Compound & Symmetry & Functional & States at the Fermi level [per eV per atom] \\
\hline
Sr2Zn4Ga3Si (strontium zinc gallium silicide) & P-4m2 & r2SCAN meta-GGA & 0.36 \\